DFT results

Formula & Symmetry & Case & Theory & Result \\
\hline
Sr2Ni2GaGe & P4mm, No. 99 & - & DFT-PBEsol & volume 21.8 A^3/atom \\
Al2NP & R3m, No. 160 & (0001) in-plane biaxial strain of -1.5% & DFT-PBEsol & lowest Γ-point phonon frequency excluding acoustic modes (imaginary reported as negative) 146.7 cm⁻¹ \\
TaNb5N3 & Cm & - & vdW-DF3-opt2 & volume 13.4 A^3/atom \\
La2Ti4Co3Ir & Amm2 & - & DFT-PBEsol & DOS near E_F (about ±0.4 eV) 0.879 states/eV per atom; VRH shear modulus G 30.30 GPa; E_Hill 83.97 GPa; maximum zone-centre vibrational frequency of the computational cell 318.3 cm⁻¹; LaTi2Ir2–LaTi2Co2 mixing energy (I4/mmm endmembers as reference) 0.586 meV/atom; ν (Hill average) 0.385 \\